{"compound": "Hf5ZrMnMg5", "space_group": "Imm2", "method": "DFT (r2SCAN)", "ΔHf [eV atom⁻¹]": 0.16}
{"compound": "AgC2Se2O6F6", "space_group": "P-1", "method": "rev-vdW-DF2", "ΔHf [eV atom⁻¹]": -0.93}
{"compound": "MgSn2As2", "space_group": "Cmc21", "method": "DFT-PBEsol", "ΔHf [eV atom⁻¹]": -0.14}
{"compound": "C10H10F4N2Pt", "space_group": "C2/m", "method": "HSE06+D3(BJ)", "ΔHf [eV atom⁻¹]": -0.38}
{"compound": "CeNiHg", "space_group": "P-62m", "method": "r²SCAN+rVV10", "ΔHf [eV atom⁻¹]": -0.33}
{"compound": "Zr2TiCrS8", "space_group": "P-3m1", "method": "hybrid DFT (HSE06)", "remark": "doubtful: it includes the strain energy of another functional's geometry", "ΔHf [eV atom⁻¹]": -1.31}
{"compound": "ordered Ta0.5Nb0.5W0.5Mo0.5", "space_group": "P4222", "method": "TM", "remark": "doubtful: it includes the strain energy of another functional's geometry", "ΔHf [eV atom⁻¹]": -0.12}
{"compound": "NaC2N3", "space_group": "Pnma", "method": "GAM", "remark": "doubtful: it includes the strain energy of another functional's geometry", "ΔHf [eV atom⁻¹]": -0.06}
{"compound": "Zn6TiO8", "space_group": "Fm-3m", "method": "DFT (LDA)", "remark": "doubtful: it includes the strain energy of another functional's geometry", "ΔHf [eV atom⁻¹]": -1.88}
{"compound": "BaLiBiTe3", "space_group": "P21/m", "method": "PET-MAD-S 1.6 (machine-learned potential)", "ΔHf [eV atom⁻¹]": -1.11}
{"compound": "Pb2Bi2S5", "space_group": "P3m1", "system": "P3m1-ordered, unlike-pair fraction 21%", "method": "SOGGA", "remark": "doubtful: it includes the strain energy of another functional's geometry", "ΔHf [eV atom⁻¹]": -0.36}
{"compound": "Cu2AuInTiSe4", "space_group": "P-42m", "method": "DFT-PBEsol", "ΔHf [eV atom⁻¹]": -0.39}
{"compound": "Ba2Ir3Pt", "space_group": "C2/c", "method": "BLYP", "remark": "doubtful: it includes the strain energy of another functional's geometry", "ΔHf [eV atom⁻¹]": -0.35}
{"compound": "Ti3W3Al2C4", "space_group": "P3m1", "method": "LAK", "remark": "doubtful: it includes the strain energy of another functional's geometry", "ΔHf [eV atom⁻¹]": -0.51}
{"compound": "MoRh8", "space_group": "I4/mmm", "method": "AM05", "remark": "doubtful: it includes the strain energy of another functional's geometry", "ΔHf [eV atom⁻¹]": -0.12}
{"compound": "PdAu5Ag4", "space_group": "Cmmm", "method": "PET-OMat-S (machine-learned potential)", "ΔHf [eV atom⁻¹]": -0.08}
{"compound": "ordered Ga0.875Al0.125Te", "space_group": "P3m1", "method": "DFT (LDA)", "remark": "doubtful: it includes the strain energy of another functional's geometry", "ΔHf [eV atom⁻¹]": -0.31}
{"compound": "In3Ga4P4As3", "space_group": "R3m", "method": "r²SCAN-L", "remark": "doubtful: it includes the strain energy of another functional's geometry", "ΔHf [eV atom⁻¹]": -0.37}
{"compound": "GaSn", "space_group": "P-6m2", "method": "MACE-MPA-0 (machine-learned potential)", "ΔHf [eV atom⁻¹]": 0.05}
{"compound": "Ca2Ag2Ni7Au", "space_group": "Pm", "method": "hybrid DFT (HSE06)", "ΔHf [eV atom⁻¹]": 0.01}
{"compound": "Ti3InO", "space_group": "Cmcm", "method": "DFT (r2SCAN)", "ΔHf [eV atom⁻¹]": -1.29}
{"compound": "ScTaRu", "space_group": "Pmmm", "method": "r²SCAN-L", "ΔHf [eV atom⁻¹]": -0.33}
{"compound": "ordered HgGeP0.5As1.5", "space_group": "Pc", "method": "DFT (LDA)", "remark": "doubtful: it includes the strain energy of another functional's geometry", "ΔHf [eV atom⁻¹]": 0.01}
{"compound": "monogermane", "space_group": "I-43m", "method": "rev-vdW-DF2", "ΔHf [eV atom⁻¹]": 0.12}
{"compound": "TaWSe5", "space_group": "C2/c", "method": "DFT (r2SCAN)", "ΔHf [eV atom⁻¹]": -0.20}
{"compound": "Sr3Ga2S6", "space_group": "I4/mmm", "method": "hybrid DFT (HSE06)", "remark": "doubtful: it includes the strain energy of another functional's geometry", "ΔHf [eV atom⁻¹]": -1.46}
{"compound": "Ga2Al4AsSb5", "space_group": "Pmm2", "method": "SCAN", "remark": "doubtful: it includes the strain energy of another functional's geometry", "ΔHf [eV atom⁻¹]": -0.22}
{"compound": "MoPt3Co2", "space_group": "P-6m2", "method": "LAK", "remark": "doubtful: it includes the strain energy of another functional's geometry", "ΔHf [eV atom⁻¹]": -0.07}
{"compound": "ordered ZnSe0.125Te0.875", "space_group": "Pmm2", "method": "DFT (r2SCAN)", "ΔHf [eV atom⁻¹]": -0.59}
{"compound": "TaPt2S4Te2", "space_group": "C2/m", "method": "DFT (r2SCAN)", "ΔHf [eV atom⁻¹]": -0.43}
{"compound": "La6Bi3PSe2", "space_group": "C2/m", "method": "AM05", "remark": "doubtful: it includes the strain energy of another functional's geometry", "ΔHf [eV atom⁻¹]": -1.42}
{"compound": "AsS2", "space_group": "R-3m", "method": "rVV10", "ΔHf [eV atom⁻¹]": -0.06}